We ran DFT-r2SCAN on Cd₄SSe₂Te in Cmmm and found that its shear modulus (Hill average) is 30.32 GPa, its Young's modulus (Hill average) is 79.08 GPa, its Poisson's ratio (Hill average) is 0.304, its longitudinal speed of sound in a polycrystal is 3.990 km/s, its transverse speed of sound in a polycrystal is 2.117 km/s and its elastic Debye temperature is 245.8 K.
We ran RPA@r²SCAN on V₂AuC in R-3m and found that its energy of formation is -0.39 eV per atom.
When unstrained YVO4 (I41/amd) is measured, the band gap is 3.8 eV. When scheelite-type YVO₄ in I4₁/a ((100) plane strained biaxially by -2%) is calculated with DFT-r2SCAN, the calculated smallest direct gap is 3.103 eV.
We ran DFT-PBEsol on Cu3Au-type VPt₃ (uniaxial [001] strain of +3%, laterally clamped) and found that its lowest optical phonon at the zone centre (negative if imaginary) is 95.83 cm⁻¹.
When Pb3ZrTi2O9 in P4mm is calculated with DFT-PBEsol (remark: doubtful: it relaxed to a cell whose proportions differ from the given one's by over 8%), the lowest optical phonon at the zone centre (negative if imaginary) is 32.59 cm⁻¹, the mean electronic relative permittivity is 6.837, the long-wavelength refractive index (mean over directions) is 2.615 and the birefringence (extraordinary less ordinary index) is -0.089.
We ran SevenNet-l3i5 (machine-learned potential) on NiAl in P2₁3 (remark: without LO-TO splitting) and found that its top optical phonon is 376 cm⁻¹.
We ran DFT-PBEsol on PbRuF6 in R-3 and found that its density is 5.314 g/cm³, its mean distance to the nearest neighbour is 1.988 Å, its lattice constant a is 5.483 Å, its lattice constant c is 15.21 Å and its mean distance from the Ru site to its 6 nearest neighbours is 1.922 Å.
We ran DFT-r2SCAN on InGa₃P₂Sb₂ in P3m1 and found that its lowest optical phonon at the zone centre (negative if imaginary) is 39.96 cm⁻¹.
We ran HISS on Al3Rh3NiPd2Zn3 in Imm2 and found that its calculated band gap is 0.00 eV.
We ran r²SCAN+SOC on Sr₂RhAuN in P4/mmm and found that its density of states within about 0.2 eV of the Fermi level is 0.404 states/eV per atom.
We ran r²SCAN+rVV10 on GeSe₂ in P6₃mc ((0001) plane strained biaxially by -3%) (remark: without LO-TO splitting) and found that its top optical phonon is 310 cm⁻¹.
We ran r²SCAN+D3(BJ) on Zr₃SeTe₅ in P3m1 ((0001) plane strained biaxially by +0.8%) and found that its strain normal to the (0001) plane is -0.366 %.
We ran SevenNet-l3i5 (machine-learned potential) on SrYZn2Ga2 in P-3m1 and found that its volume is 22.8 Å³ per atom.
When IrAl₆Si₂ in P-62m is calculated with MACE-MPA-0 (machine-learned potential), the bulk modulus is 103 GPa.
When ZnHg₃S₄ in I-42m is calculated with DFT-PBEsol, the volume is 23.6 Å³ per atom.
We ran DFT-r2SCAN on CdSnGeZnS₄ in Pm and found that its energy of formation is -0.57 eV per atom.